Calculated properties

Q: What does GGA-PBEsol give for Ga4Ir3Fe (Im-3m)?
A: The density of states within about 0.2 eV of the Fermi level is 0.228 states/eV per atom.

Q: What does r²SCAN give for Mo3Ti4 (I4/mmm)?
A: The density of states within about 0.2 eV of the Fermi level is 1.366 states/eV per atom.

Task: estimate the OFR2 result for TaHfS2Se2 (C2/m) (-2.25% (100) biaxial strain, out-of-plane dimension fixed).
Answer: density of states within about 0.2 eV of the Fermi level 0.331 states/eV per atom

Q: What does BLYP give for Al3Ir2RuSc3 (P-62m) (-3.6% [0001] uniaxial strain, lateral dimensions fixed)?
A: The density of states within about 0.2 eV of the Fermi level is 0.779 states/eV per atom.

Q: What does GGA-PBEsol give for Cd2SnSTe2 (P-3m1)?
A: The density of states within about 0.2 eV of the Fermi level is 0.168 states/eV per atom.

Task: estimate the GGA-PBEsol result for NiMn3Y2Si4 (P-4m2).
Answer: density of states within about 0.2 eV of the Fermi level 0.591 states/eV per atom, spin polarisation near the Fermi level 2.22 % and largest spin moment on one atom 2.008 μB

Task: estimate the GGA-PBEsol result for La2Mg (I4/mmm) (external pressure of 4.5 GPa).
Answer: density of states within about 0.2 eV of the Fermi level 1.000 states/eV per atom and mean Fermi velocity 4.032 10⁵ m/s

Q: What does GGA-PBEsol give for Ta5Ti2 (R-3m) (-1% strain applied along the [11-20] axis)?
A: The density of states within about 0.2 eV of the Fermi level is 1.641 states/eV per atom, the energy relative to the unstrained cell is 0.889 meV/atom and the uniaxial stress, positive in tension is -1.482 GPa.

Q: What does HSE give for Ti5In4Ga (P4/mmm)?
A: The density of states within about 0.2 eV of the Fermi level is 0.400 states/eV per atom.

Task: estimate the r²SCAN+SOC result for AlZnBa2 (Imm2) (-2.25% (100) biaxial strain, out-of-plane dimension fixed) (remark: doubtful: the k-mesh, or the interpolation on it, may be too coarse).
Answer: density of states within about 0.2 eV of the Fermi level 0.751 states/eV per atom and mean Fermi velocity 3.794 10⁵ m/s

Q: What does HSE give for MoW2Si2 (P4/mbm) (remark: doubtful)?
A: The density of states within about 0.2 eV of the Fermi level is 0.371 states/eV per atom.

Task: estimate the HSE result for Ru2PtNiBa2Ge4 (P-4m2).
Answer: density of states within about 0.2 eV of the Fermi level 0.209 states/eV per atom

Q: What does r²SCAN+rVV10 give for Hf3SSe2Te3 (P3m1) (+1.6% biaxial strain in the (0001) plane, other dimensions held)?
A: The density of states within about 0.2 eV of the Fermi level is 0.154 states/eV per atom, the energy relative to the unstrained cell is 4.692 meV/atom and the mean in-plane stress, positive in tension is 1.870 GPa.

Task: estimate the GGA-PBEsol result for TiNi3Au2 (Cmmm) (on the lattice of TiPd3Au2).
Answer: density of states within about 0.2 eV of the Fermi level 0.653 states/eV per atom

Task: estimate the LDA result for CV2 (P-3m1) (+2.4% strain applied along the [0001] axis).
Answer: density of states within about 0.2 eV of the Fermi level 0.569 states/eV per atom and mean Fermi velocity 1.999 10⁵ m/s

Task: estimate the GGA-PBEsol result for CuIr6Fe (P4/mmm) (-2.4% strain applied along the [110] axis).
Answer: density of states within about 0.2 eV of the Fermi level 1.326 states/eV per atom, spin polarisation near the Fermi level 18.41 %, largest spin moment on one atom 2.284 μB, energy relative to the unstrained cell 11.25 meV/atom and uniaxial stress, positive in tension -11.26 GPa

Q: What does GGA-PBEsol give for SnPd5As2 (Immm) (in the unit cell of Ni5SnAs2)?
A: The density of states within about 0.2 eV of the Fermi level is 0.382 states/eV per atom.

Task: estimate the r²SCAN result for ordered Y2CoIn0.5Ga1.5 (Cm) (+1.5% strain applied along the [010] axis).
Answer: density of states within about 0.2 eV of the Fermi level 0.837 states/eV per atom

Q: What does LDA give for Sc3SiS2 (Immm) (under biaxial strain of +1% in the (001) plane)?
A: The density of states within about 0.2 eV of the Fermi level is 0.322 states/eV per atom.

Q: What does GGA-PBEsol give for Al3Cu4 (I4/mmm) (+1% uniaxial strain along [001])?
A: The density of states within about 0.2 eV of the Fermi level is 0.192 states/eV per atom and the energy relative to the unstrained cell is 0.463 meV/atom.

Q: What does SOGGA11 give for CuTa5 (C2/m)?
A: The density of states within about 0.2 eV of the Fermi level is 0.816 states/eV per atom.

Q: What does HSE give for Al4MgLa (F-43m)?
A: The density of states within about 0.2 eV of the Fermi level is 0.776 states/eV per atom.

Task: estimate the AM05 result for GaMn2Nb (Fm-3m) (in the unit cell of MoMn2Ga).
Answer: density of states within about 0.2 eV of the Fermi level 0.737 states/eV per atom, mean Fermi velocity 2.346 10⁵ m/s, spin polarisation near the Fermi level -88.43 % and largest spin moment on one atom 1.106 μB

Task: estimate the r²SCAN result for Mg4IrPtAl2 (P-6m2) (-2% biaxial strain in the (0001) plane) (remark: doubtful).
Answer: density of states within about 0.2 eV of the Fermi level 0.347 states/eV per atom

Task: estimate the rVV10 result for PtRh5 (P-62m) (in the unit cell of Pd5Pt).
Answer: density of states within about 0.2 eV of the Fermi level 1.964 states/eV per atom

Task: estimate the r²SCAN result for PtPdIn4 (P4/mmm).
Answer: density of states within about 0.2 eV of the Fermi level 0.379 states/eV per atom

Q: What does r²SCAN+rVV10 give for GaNi4Zr2Sb (P-3m1) (-1% strain applied along the [1-100] axis)?
A: The density of states within about 0.2 eV of the Fermi level is 0.503 states/eV per atom.

Task: estimate the r²SCAN result for Ti2WP2 (P4/mbm) (on the lattice of Ti2WB2).
Answer: density of states within about 0.2 eV of the Fermi level 0.490 states/eV per atom, shear modulus (Hill average) 213.1 GPa, Young's modulus (Hill average) 548.8 GPa, elastic constant C11 746.0 GPa, elastic constant C12 311.4 GPa and elastic constant C13 310.7 GPa

Task: estimate the AM05 result for AlGaZn2La (Imm2) (external pressure of 8 GPa).
Answer: density of states within about 0.2 eV of the Fermi level 0.278 states/eV per atom

Task: estimate the vdW-DF-cx result for ordered Ta0.2Nb0.8Ru (P2/m) (+2.4% strain applied along the [001] axis).
Answer: density of states within about 0.2 eV of the Fermi level 0.679 states/eV per atom

Q: What does AM05 give for RuCaC (P4/nmm) (external pressure of 6 GPa)?
A: The density of states within about 0.2 eV of the Fermi level is 0.531 states/eV per atom.

Q: What does GGA-PBEsol give for Ga2SrAs2 (P63/mmc) (in the unit cell of SrGa2P2)?
A: The density of states within about 0.2 eV of the Fermi level is 0.043 states/eV per atom, the shear modulus (Hill average) is 43.73 GPa, the Young's modulus (Hill average) is 112.0 GPa, the elastic constant C11 is 146.9 GPa, the elastic constant C12 is 60.80 GPa and the elastic constant C13 is 54.47 GPa.